* amorphous indium-zinc oxide (2:1 In:Zn), O atom (neighbours In at 2.01 Å (which has 4 O), In at 2.07 Å (6 O), In at 2.14 Å (5 O)), quenched structure 2, no defects, broadening of 1 eV, energy axis shifted so the ZnO peak matches experiment: LAK with a full core hole on r²SCAN geometries (remark: not checked against measurements; a learned potential made the glass) peak cross-section of the O K-edge absorption (1st of 4 peaks) 0.82 Mb, peak cross-section of the O K-edge absorption (2nd of 4 peaks) 0.71 Mb, peak cross-section of the O K-edge absorption (3rd of 4 peaks) 0.61 Mb, peak cross-section of the O K-edge absorption (4th of 4 peaks) 0.59 Mb